Calculated properties

Within r²SCAN+rVV10, MgO2H2(0001)/Sb2Te2Se(0001) is found to have a work of separation of 0.230 J/m², a shortest distance across of 2.62 Å and an interface dipole of -0.195 eV.
Within r²SCAN+rVV10, TiSi2(001) (Fddd)/Ag2BaGeS4(110) is found to have a shortest distance across of 2.47 Å and an interface dipole of -0.0942 eV.
Within r²SCAN+rVV10, Ga(001)/GaP(111)B (remark: this method failed a lab check: work of separation) is found to have a work of separation of 1.51 J/m².
Ta6C5 (P3112) was studied in r²SCAN, where its volume equals 12.0 Å³/atom.
Hf9HgSn2 (P4/mmm) was studied in r²SCAN, where its volume equals 21.3 Å³/atom.
Within r²SCAN+rVV10, Rh(100)/Cu3TaTe4(100) (remark: this method failed a lab check: work of separation) is found to have a work of separation of 1.80 J/m².
Within r²SCAN, Hf3ZnN (Pm-3m) is found to have a mass that the first step takes up as Mg of 59.3 %.
Within r²SCAN, the (100) surface of perovskite SrTaO2N (I4/mcm) is found to have a surface energy of 1.31 J/m2.